Calculated properties

| compound | case | method | remark | result |
|---|---|---|---|---|
| CH2C(O)CHC(CH)O(ads) → CH2C(O)CHCO(ads) + CH(ads) on Rh(111) | - | harmonic transition-state theory on rev-vdW-DF2 | this method missed its lab check on barriers | log10 of the forward rate constant in s⁻¹ at 200 °C 7.8; log10 of the forward rate constant in s⁻¹ at 300 °C 8.7; log10 of the forward rate constant in s⁻¹ at 400 °C 9.4; log10 of the reverse reaction rate per site in s⁻¹ at unit coverages and 300 °C 2.7 |
| *Si2H6 → *SiH3SiH2 + *H on Mo(110) predosed with fluorine to 10.7 atoms nm⁻² | slab area 1.12 × 10⁻¹⁴ cm² per cell | harmonic transition-state theory on r2SCAN+rVV10//rev-vdW-DF2 | the same calculation in rev-vdW-DF2 missed its lab check on clean surfaces' barriers; the layer rearranges into a higher form than its reference, and a lower one may exist; an adsorbed state may be short-lived; it may split as it lands; the layer has a lower arrangement that the search missed | log10 of the forward rate constant in s⁻¹ at 200 °C 11.8; log10 of the forward rate constant in s⁻¹ at 300 °C 11.9; log10 of the forward rate constant in s⁻¹ at 400 °C 11.9 |
| the reaction cyclo[CH(SiH3)CHCHCHCH]* → (Cp)* + SiH3* on Co/Si-terminated CoSi2(110) | - | harmonic transition-state theory on rev-vdW-DF2 | this method missed its lab check on barriers; it probably has a faster way to split | log10 of the forward rate constant in s⁻¹ at 200 °C -8.1; log10 of the forward rate constant in s⁻¹ at 300 °C -4.5; log10 of the forward rate constant in s⁻¹ at 400 °C -2.1; log10 of the reverse reaction rate per site in s⁻¹ at unit coverages and 300 °C -9.9; log10 γ at 300 °C, γ = reaction probability per gas-surface collision -11.1 |
| CH3CHCH2(ads) → CH3CHCH(ads) + H(ads) on Al-terminated γ-TiAl(110) | - | harmonic transition-state theory on rev-vdW-DF2 | this method missed its lab check on barriers | log10 of the forward rate constant in s⁻¹ at 200 °C 7.8; log10 of the forward rate constant in s⁻¹ at 300 °C 8.4; log10 of the forward rate constant in s⁻¹ at 400 °C 8.8; log10 of the reverse reaction rate per site in s⁻¹ at unit coverages and 300 °C 4.0; log10 γ at 300 °C, γ = reaction probability per gas-surface collision -4.2 |